GGA-PBEsol gives Sn2BiSbSe5 (Cm, monoclinic) a calculated electronic band gap of 0.00 eV.